DFT results

- Zr₃CAs in Cmcm, orthorhombic, (010) facet, slab: large: the study of adsorption in BEEF-vdW (on RPBE's structures) σ_BEEF-vdW(ΔE_ads(H)) 0.10 eV
- Cs₂ZrGe₃O₉ in P6₃/m, hexagonal: r²SCAN computed E_g (direct) 4.68 eV
- Th2S3 in C2/m: r²SCAN+rVV10 shear modulus G 26 GPa, E 67 GPa
- Ir4Al13 in C2/m: r²SCAN heat of formation -0.67 eV per atom
- Cu16Al32F in I-42m, no spin: r²SCAN cell volume per atom 14.3 A^3/atom
- SrCa₃Hf₄O₁₂ in Pm, monoclinic: HSE06 computed VBM–CBM gap 6.07 eV
- Cu₂CdGeTe₃S in Cm, monoclinic, (101̄) facet: r²SCAN+rVV10 (remark: may be polar) surface energy γ 0.54 J/m²
- Li₂GeO₃ in Cmc2₁, orthorhombic: r²SCAN+rVV10 incompressibility 79 GPa
- huntite-type ErFe₃(BO₃)₄ in R32, rhombohedral: r²SCAN+U (remark: 4f levels left out) computed VBM–CBM gap 2.71 eV
- BiZr₄Te₃ in Pmmn, orthorhombic: r²SCAN+rVV10 heat of formation -0.90 eV per atom
- Pb27CuSn8Te36 in Pm: r²SCAN+rVV10 shear modulus G 22 GPa, E 55 GPa
- K₃InSb₂ in Ibam, orthorhombic: HSE06 with spin-orbit coupling computed VBM–CBM gap 1.25 eV
- Ba₃ZnON₂ in P4/mmm, tetragonal, (110) facet: r²SCAN+rVV10 surface energy γ 0.51 J/m²
- Ti₂Ge₃Si in Pmma, orthorhombic: r²SCAN mass per unit volume 6.05 g/cm3, ΔE vs. competing phases 53 meV per atom, E_coh 4.70 eV per atom, D(E_F) 0.25 per eV per atom
- Hg₈Cd₃RuTe₁₂ in P1, triclinic, (110) facet: r²SCAN+rVV10 surface energy γ 0.32 J/m²
- Ti₃MoIr in I4mm, tetragonal: r²SCAN net magnetic moment μ 0.00 μB/atom
- CsSbF6 in R-3: an optimally tuned hybrid (PBE-based) optimally tuned short-range exact-exchange fraction 42.0 %, spread of the WF selected for tuning 0.56 Å²
- CsAgO in I4/mmm, tetragonal: r²SCAN heat of formation -0.87 eV per atom
- Y₂ScN₃ in C2/m, monoclinic, ion: Cu, by: interstitial, directions: 1: HSE06 (on a learned potential's structures, which DFT didn't relax again where its forces were small, with any size correction from that potential's own relaxations, and in HSE06's lattice) (remark: here with no correction for the supercell's size) copper interstitial migration energy along the most favorable pathway (HSE06) 0.76 eV
- YFeH4 in Cmcm, (100) surface: r²SCAN E_ad (intact H₂, r2SCAN) -0.45 eV
- In₅As₃S₃ in Cm, monoclinic: r²SCAN+rVV10 mass per unit volume 4.93 g/cm3, ΔE vs. competing phases 37 meV per atom, E_coh 3.38 eV per atom
- Ba24ZrMo7O48 in P1: r²SCAN cell volume per atom 16.4 A^3/atom
- Sn5Te7 in C2/m, (20-3) surface: r²SCAN+rVV10 surface energy γ 0.31 J/m²
- Nd₅As₂O₁₀Cl in C2/m, monoclinic: r²SCAN+rVV10 electron effective mass 0.82 m_e
- Ti₅Al₂C₃ MAX phase: r²SCAN incompressibility 159 GPa
- ScAl₇Te₁₆O₄₄ in P1, triclinic: r²SCANh cell volume per atom 14.6 A^3/atom
- Fe₂CoPt₅ in P4/mmm, tetragonal: r²SCAN max. atomic moment 3.50 μB, μ_0M 1.10 T, modulus of the electron spin polarization P(E_F) 30 %, energy of the lowest non-ferromagnetic order relative to the ferromagnetic state 32 meV per magnetic atom
- V₂PtC in P6₃/mmc, hexagonal: r²SCAN mass per unit volume 10.96 g/cm3, E_coh 6.30 eV per atom, D(E_F) 0.564 per eV per atom
- NaFeTi₃O₈ in Cm, monoclinic: r²SCAN+U heat of formation -2.86 eV per atom
- CuGaTeS in Cc, (010) surface: r²SCAN (remark: on (010), C next to Ga, H to S) final-state energy for CH₄ dissociation onto adjacent sites (r2SCAN) 0.30 eV
- Ti3ReRh2 in P-3m1: r²SCAN heat of formation -0.74 eV per atom
- K₂(SH)I in P2₁/m, monoclinic: r²SCAN+rVV10 cell volume per atom 30.5 A^3/atom